First-principles data

Q: What does HISS give for interstitial O near the interface of amorphous HfO2 on amorphous In2O3 (0.0 Å into the amorphous HfO2 from interface 1, bonded to 1 Hf + 2 O at charge +2, bonded to 2 Hf + 1 In at charge -2) (remark: one site in one model; shallow levels aren't counted)?
A: The stable charge state at the a-In2O3 VBM is 2 e and the stable charge state at the CBM of amorphous In2O3 is -2 e.